Calculated properties

1. (11-20)-oriented hexagonal NbMoN2 surface in P-6m2, No. 187, slab thickness = 5.9 Å: PET-MAD-S 1.6 (machine-learned potential) E_surf 1.87 J/m²
2. (10-10)-oriented trigonal CrMnTe2 surface in P-3m1, No. 164, slab thickness = 14.2 Å: DFT-PBE (remark: doubtful: it includes the strain energy of another functional's geometry) E_surf 0.46 J/m²
3. (100)-oriented orthorhombic LiAgF2 surface in Pmn21, No. 31, slab thickness = 9.4 Å: PET-MAD-S 1.6 (machine-learned potential) E_surf 0.44 J/m²
4. (11-20)-oriented trigonal PbAl2HfO6 surface in P-3m1, No. 164, slab thickness = 7.0 Å: DFT (LDA) (remark: doubtful: it includes the strain energy of another functional's geometry) E_surf 0.84 J/m²
5. LaRhGe3 in I4mm, (100) surface, 8.8 Å film: DFT (LDA) (remark: doubtful: it includes the strain energy of another functional's geometry) E_surf 1.26 J/m²
6. (001)-oriented orthorhombic SnBi surface in Cmce, No. 64, slab thickness = 9.7 Å: MACE-MPA-0 (machine-learned potential) E_surf 0.26 J/m²
7. (110)-oriented 3C-AlN surface, slab thickness = 7.7 Å: PET-OMat-S (machine-learned potential) E_surf 2.29 J/m²
8. (100)-oriented tetragonal HgTe surface in I-4m2, No. 119, slab thickness = 14.7 Å: DFT (LDA) (remark: doubtful: it includes the strain energy of another functional's geometry) E_surf 0.29 J/m²
9. (11-20)-oriented ilmenite-type MgSnO3 surface in R-3, No. 148, slab thickness = 8.0 Å: revPBE+D3(BJ) (remark: doubtful: it includes the strain energy of another functional's geometry) E_surf 1.96 J/m²
10. (001)-oriented monoclinic HfO2 surface in P21/c, No. 14, slab thickness = 5.2 Å: DFT-PBE E_surf 1.24 J/m²
11. (100)-oriented orthorhombic WMo2 surface in Fmmm, No. 69, slab thickness = 4.7 Å: DFT-PBEsol E_surf 3.96 J/m²
12. (11-20)-oriented rhombohedral CdCrSe2 surface in R3m, No. 160, slab thickness = 4.2 Å: DFT-PBEsol E_surf 0.32 J/m²